Computed values

At the PBE level, LiCoF₄ [P2₁/c] (remark: not the ground state) shows a shortest distance from F to its first shell of neighbours of 1.840 Å and a longest distance from F to its first shell of neighbours of 2.021 Å.
According to PBE+D3(BJ), PbF₄ [I4/mmm] (P = 2 GPa) (remark: doubtful) has a shortest distance from F to its first shell of neighbours of 1.982 Å.